[LDA] cubic ZnMn (space group Pm-3m) (remark: not the ground state): electronic DOS in a window of about ±0.2 eV centered on the Fermi energy = 0.596 states/eV per atom, Fermi-surface average of vF = 2.794 10⁵ m/s, spin polarisation near the Fermi level = -61.89 %, largest local magnetic moment (spin contribution) = 2.623 Bohr magnetons; vs measured: Mn0.50Zn0.50 (alloy, β1, CsCl type, Pm-3m): ordered moment 3.4 μB (for Mn, canted, total Mn moment, neutron diffraction)
[PBEsol] triclinic Sn3GeS6Se2 (space group P1) (remark: doubtful): reciprocal of the direction-averaged inverse hole effective mass = 0.618 m_0